DFT results

We ran PBE0 on Ga5P2AsBi2 (C2) and found that its theoretical direct band gap is 1.203 eV.
When monoclinic HfSSe (P2₁/m) is calculated with DSH, the theoretical direct band gap is 1.775 eV.
We ran SCAN on rhombohedral ordered Ba₀.₅Sr₀.₅Te (R3m) (constrained to the BaCaTe₂ lattice) and found that its theoretical direct band gap is 2.472 eV.
We ran HSE06 on trigonal YHfSbO₆ (P312) and found that its theoretical direct band gap is 5.184 eV.
We ran HSE06 on RbKAuAs (Ama2) (at 6 GPa) and found that its theoretical direct band gap is 1.544 eV.
We ran r2SCAN0 on K3AuC4N4 (R3c) and found that its theoretical direct band gap is 6.734 eV.
We ran LC-ωPBE on orthorhombic Pb₃SeTe₂ (Immm) ((001) biaxial strain, ε = -1%) and found that its theoretical direct band gap is 4.165 eV.
We ran r2SCANh on tetragonal SnSi₅ (I4̄m2) (uniaxial strain ε = +2.4% along [110]) and found that its theoretical direct band gap is 0.839 eV.